Simulation summary

Crystal  Method  Radius of the largest interstitial hole, to the nearest nucleus [Å]
Σ5 [001](310) symmetric tilt grain boundary in fcc Cu  r²SCAN  2.03